GaFeU (space group P-62m) by PET-OMat-S (machine-learned potential) -> E_form -0.2 eV per atom
cubic potassium tantalate by LDA -> bulk elastic modulus 221 GPa [experiment: bulk modulus = 235 GPa (cubic perovskite, adiabatic)]
PoSe2 (space group C2/m) by HSE06+D3(BJ) -> E_form -0.1 eV per atom
Rh8HfCd3 (space group P3m1) by r2SCAN+SOC -> V/N 16 Å³/atom
W2Mo2SeTe7 (space group P3m1) by HSE06 -> computed E_gap 0.9 eV
Sc4FePd (space group P4/mmm) by PBEsol -> V/N 19 Å³/atom
C6H14N4O4S2 (space group P-1) by HSE06+D3 -> d_max from O to its first coordination shell 1.438 Å
Sn2ZnBeAs4 (space group I-42m) by MACE-MPA-0 (machine-learned potential) -> bulk elastic modulus 64 GPa